First-principles data

According to HSE06 on r²SCAN geometries, an O atom (bonded to 1 In, 1 Ga and 2 Zn at 1.90 to 2.21 Å) in InGaZnO4 in the amorphous phase (quenched sample no. 7, free of defects) (remark: such values missed their lab check; a learned potential made the glass) has a ¹⁷O QCC (C_Q) of 1.82 MHz.